With GW (G0W0@r2SCAN), we obtain for KMg4Sb3 in R-3m a calculated minimum direct energy gap of 1.811 eV.